Computed values

Formula, Space group, Theory, Result
Sn6Se3S2, C2/m, PET-OMAD-S (machine-learned potential), mean atomic volume 25.1 Å3/atom
W2SeTe3, No. 6, r²SCAN+D3(BJ), E_form -0.22 eV per atom